formula & space group & case & theory & remark & result & experimental value \\
\hline
BaIrO$_{3}$ (barium iridate) & C2/c, No. 15 & - & TM & doubtful: it includes the strain energy of another functional's geometry & formation enthalpy -1.7 eV per atom & - \\
kotulskite (palladium monotelluride) & P6$_{3}$/mmc, No. 194 & Ru atom occupying a Pd lattice site ($\mathrm{Ru_{Pd}}$), sublattice concentration 1/16 & PET-OMat-S (machine-learned potential) & - & substitution energy E$_{sub}$ 0.8 eV & - \\
scheelite-type RbO$_{4}$I & - & (0 0 1) face, 9.7 Å slab & HSEsol & doubtful: it includes the strain energy of another functional's geometry & surface energy σ 0.2 J m⁻² & - \\
wurtzite-derived zinc titanium nitride & - & (0 1 0) face, 16.2 Å slab & DFT-r2SCAN & - & EA 2.5 eV & - \\
Ag4 As1 Cu2 P1 Se8 & C2, No. 5 & - & DFT (LDA) & doubtful: it includes the strain energy of another functional's geometry & mixing enthalpy with respect to I-4 Ag$_{2}$CuPSe$_{4}$ and I-4 Ag$_{2}$CuAsSe$_{4}$ 2.139 meV atom⁻¹ & - \\
Fe1 Ge1 Ta1 & P6$_{3}$mc, No. 186 & (11-20) face, 8.1 Å slab & HSEsol & - & magnetic moment 0.8 μB per atom & - \\
Ag3 Te1 & P6$_{3}$/mmc, No. 194 & - & r2SCAN+SOC & - & DOS within ~0.2 eV of E$_{F}$ 0.151 states/eV per atom & - \\
Cr1 Ru3 & P-6m2, No. 187 & (11-20) face, 5.3 Å slab & DFT-HSE06 & - & work function φ 4.5 eV & - \\
Ir7 Nb5 & Pmm2, No. 25 & neutral vacancy on the Ir sublattice ($\mathrm{V_{Ir}}$) (site 3 of 5), 24 atoms/cell & DFT-HSE06 & - & DOS within ~0.4 eV of E$_{F}$ 0.664 states/eV per atom & - \\
In1 Pd1 Rh1 Y1 & F-43m, No. 216 & (1 1 0) face, 7.0 Å slab & HISS & - & work function φ 3.7 eV & - \\
C3 N5 Nb8 & Amm2, No. 38 & B atom occupying a C lattice site ($\mathrm{B_{C}}$) (site 2 of 3), sublattice concentration 1/6 & DFT-HSE06 & - & DOS within ~0.4 eV of E$_{F}$ 0.376 states/eV per atom & - \\
Ba$_{3}$SiO$_{5}$ (tribarium silicate) & P-43m, No. 215 & - & PBEsol+D4 & - & incompressibility 85 GPa & - \\
Al3 Ga1 N8 Sc4 & Cm, No. 8 & Mg atom occupying a Sc lattice site ($\mathrm{Mg_{Sc}}$) (site 4 of 4), sublattice concentration 1/8 & AM05 & - & calculated largest energy gap near the Fermi level 2.350 eV; calculated occupied-unoccupied gap 0.000 eV & - \\
Br3 Cl1 O2 Os2 & C2, No. 5 & - & rev-vdW-DF2 & doubtful & DOS within ~0.4 eV of E$_{F}$ 0.280 states/eV per atom & - \\
BaIrCu & C2/m & (100) surface, 10.6 Å film & rVV10 & doubtful: it includes the strain energy of another functional's geometry & surface energy σ 0.7 J m⁻² & - \\
ZrTiAs & - & (100) film, about 8 Å thick, with V for the outermost Ti & DFT-PBEsol & - & magnetic moment 0.3 μB per atom & - \\
PdIn & Pm-3m & Ti substituting for In, 25% Ti & DFT-PBEsol & doubtful & total magnetic moment per cell 1.06 Bohr magnetons; maximum atom-resolved spin moment 0.761 Bohr magnetons & - \\
Co5 Cr1 & C2/m, No. 12 & (1 0 0) face, 3.7 Å slab & DFT-PBEsol & doubtful & magnetic moment 1.0 μB per atom & - \\
Ag1 Pd2 Sc2 & P4/mbm, No. 127 & (1 0 0) face, 14.7 Å slab & SOGGA & - & work function φ 3.5 eV & - \\
Si3 Y4 Zr1 & P-31m, No. 162 & Hf atom occupying a Zr lattice site ($\mathrm{Hf_{Zr}}$), sublattice concentration 1/4 & SCAN & doubtful: it includes the strain energy of another functional's geometry & substitution energy E$_{sub}$ 0.3 eV & - \\
Al1 Ga5 P2 Sb4 & P3m1, No. 156 & Cd atom occupying an Al lattice site ($\mathrm{Cd_{Al}}$), sublattice concentration 1/4 & r2SCAN+rVV10 & doubtful: it includes the strain energy of another functional's geometry & substitution energy E$_{sub}$ 0.8 eV & - \\
tetragonal BaO2 & I4/mmm & - & r2SCAN+D3(BJ) & - & calculated electronic band gap 2.7 eV & - \\
Ag1 Al2 Au2 La1 & P-3m1, No. 164 & (10-10) face, 11.5 Å slab & r2SCAN+SOC & - & work function φ 4.4 eV & - \\
Se6 Te1 Zn7 & Imm2, No. 44 & neutral vacancy on the Zn sublattice ($\mathrm{V_{Zn}}$) (site 4 of 4), vs. pure elements, 28 atoms/cell & TM & doubtful: it includes the strain energy of another functional's geometry & defect formation enthalpy ΔH$_{f}$ 3.0 eV & - \\
Co1 Ru1 Sc6 & I4/mmm, No. 139 & neutral vacancy on the Co sublattice ($\mathrm{V_{Co}}$), vs. pure elements, 32 atoms/cell & DFT-HSE06 & doubtful: it includes the strain energy of another functional's geometry & defect formation enthalpy ΔH$_{f}$ 1.7 eV & - \\
hexagonal yttrium oxide & P-3m1, No. 164 & (10-11) face, 5.5 Å slab & DFT-PBEsol & - & surface energy σ 1.6 J m⁻² & Y2O3 (cubic, Ia-3): mean surface energy 1.66 J/m² (surface enthalpy) \\
post-perovskite calcium ruthenium trioxide & - & In atom occupying a Ru lattice site ($\mathrm{In_{Ru}}$), sublattice concentration 1/6 & vdW-DF2 & - & DOS within ~0.4 eV of E$_{F}$ 0.785 states/eV per atom & - \\
Ta5NbN3 & R3 & neutral N vacancy, 36-atom cell & DFT-r2SCAN & - & average outward breathing displacement of the defect's nearest neighbours -0.015 Å; max. displacement of host atoms 0.045 Å & - \\
Al2 B1 Ga1 P4 & Amm2, No. 38 & Pb atom occupying an Al lattice site ($\mathrm{Pb_{Al}}$), sublattice concentration 1/8 & DFT (LDA) & doubtful: it includes the strain energy of another functional's geometry & substitution energy E$_{sub}$ 2.6 eV & - \\
Pd1 Pt1 Sb2 & P-3m1, No. 164 & neutral Pd on the Sb site ($\mathrm{Pd_{Sb}}$), vs. pure elements, 36 atoms/cell & WC & doubtful: it includes the strain energy of another functional's geometry & defect formation enthalpy ΔH$_{f}$ 1.0 eV & - \\
ordered Hf$_{0.5}$Ti$_{0.5}$N & R-3m, No. 166 & neutral vacancy on the Hf sublattice ($\mathrm{V_{Hf}}$), 28 atoms/cell & r2SCAN+SOC & - & DOS within ~0.4 eV of E$_{F}$ 0.286 states/eV per atom & - \\
Fe1 Ni2 Pt1 & I-4m2, No. 119 & (1 0 0) face, 3.6 Å slab & DFT-r2SCAN & - & surface energy σ 2.4 J m⁻² & - \\